Cu2HgGeTe3S (Cm) | DFT (r2SCAN) | reflectance at 589 nm 32.12 % | optical constant n at 589 nm 3.074 | k (589 nm) 1.231 | optical constant n at 193 nm 1.771 | k (193 nm) 2.003